Calculated properties

compound, symmetry, theory, shear sound speed (polycrystalline) [km/s], elastic-constant Debye temperature TD [K]
monoclinic TiSiO4, C2, PBEsol, 2.578, 319.3
monoclinic LaSc2AlN4, P2/m, PBE, 4.190, 591.5